Simulation summary

At the HSE06 level, the molecular O2 interstitial defect in amorphous InGaO (In/Ga = 1/2) (remark: a learned potential made the glass; not checked against measurements; it may sooner change its charge at most sites; a lower hop is often missed; one hop doesn't show how mobile it is; the sites that gave a value needn't be typical) shows an O2 migration barrier standard deviation (lowest single hop per site, over sites next to voids, defect charge 0) of 0.90 eV.